First-principles data

Calculations on Eu3MgSe2Te2 [R3m] with MS-B86bl yield a magnetic moment of 2.62 μB per atom.

Experiment gives unstrained Mn3Ge (D0_22, I4/mmm) a saturation moment per atom of 0.23 μB (298 K, composition Mn3.4Ge). With r2SCAN+rVV10, we obtain for hexagonal Mn3Ge [P63/mmc] (+1.2% biaxial strain in the (11-20) plane) a magnetic moment of 2.66 μB per atom.

With PBEsol, we obtain for TiVIr2O8 [Immm] a magnetic moment of 0.04 μB per atom.

With r2SCAN+rVV10, we obtain for FePdCu2 [P4mm] a magnetic moment of 0.82 μB per atom.

Calculations on stannite-type Cu2CoSiS4 with HSE06 (remark: not the ground state) yield a magnetic moment of 0.38 μB per atom.

With r²SCAN, we obtain for V2PtS4Se2 [C2/m] a magnetic moment of 0.25 μB per atom.

With PBEsol, we obtain for Fe3Ir4Ga [P4/mmm] a magnetic moment of 1.49 μB per atom.

Calculations on Sr2Fe3O5 [Cmmm] with PBEsol+SOC yield a magnetic moment of 0.99 μB per atom.

Calculations on Co2Fe [C2/c] (+1.2% axial strain in the [010] direction) with vdW-DF2 yield a magnetic moment of 1.88 μB per atom.

Calculations on TiAu3 [R-3m] with r2SCAN+D3(BJ) yield a magnetic moment of 0.50 μB per atom.

Calculations on CoCuPd8 [Cmmm] (P = 6 GPa) with r²SCAN yield a magnetic moment of 0.46 μB per atom.

Calculations on CaInMnF6 [P312] with BLYP yield a magnetic moment of 0.44 μB per atom.